Task: estimate the r2SCAN result for TiO2 (P42/mnm, #136) (rutile-type structure, in shear on (110) along [001], other stresses relaxed).
Answer: strain perpendicular to the slip plane at a shear strain of 1.4% 0.0 %